Calculated properties

An added Sb atom in CoSi2 (Fm-3m) (having taken the site of one Si, which it pushed off) was studied in PBEsol (remark: not checked against measurements; a lower pair with a displaced host atom isn't counted; probably only metastable against splitting into two defects), where its formation energy relative to the most stable Sb site in the extreme Co-rich limit, where a native defect has zero formation energy equals 1.75 eV, its formation energy relative to the most stable Sb site in the extreme Si-rich limit, where a native defect has zero formation energy equals 1.32 eV and its defect formation energy relative to the lowest-energy Sb site, with chemical potentials halfway between their extremes equals 1.53 eV.